{"compound": "Ge", "space_group": "Fd-3m", "system": "interstitial Fe at the coherent twin boundary on (111), charge 0", "method": "HSE06 on r2SCAN geometries (VASP)", "remark": "not checked against measurements", "defect–fault interaction energy at the energetically preferred fault site, negative if attractive [eV]": -0.048}